Simulation summary

Q: What does r2SCAN on r2SCAN+rVV10 geometries give for a free-standing (001) film of 6 cation layers cut from polar orthorhombic (Pca21) Hf0.5Zr0.5O2 (polar axis c, Hf and Zr in alternate planes, with 1 × (O replaced by N on the positive face and H⁺ added on the negative face) per 26 Å² cell) (remark: not checked against measurements; sensitive to the arrangement of H)?
A: The vacuum level at the polarization's positive face minus that at its negative face is 1.36 eV.

Q: What does PBEsol on r2SCAN+rVV10 geometries give for a freestanding (001)-oriented ZrO2 thin film 3 cation layers thick, cut from the ferroelectric orthorhombic Pca2_1 phase (polar axis c, bare) (remark: not checked against measurements; it may have no barrier to the lower form; only metastable)?
A: The vacuum level at the polarization's positive face minus that at its negative face is -2.05 eV.

Q: What does r2SCAN+rVV10 give for a freestanding (011)-oriented HfO2 thin film 8 cation layers thick, cut from the ferroelectric orthorhombic Pca2_1 phase (polar axis c, 1×2 cell, with 3 × (OH⁻ added on the positive face and H⁺ added on the negative face) per 74 Å² cell) (remark: not checked against measurements; it may have no barrier to the lower form; sensitive to the arrangement of H; only metastable)?
A: The vacuum level at the polarization's positive face minus that at its negative face is 0.16 eV.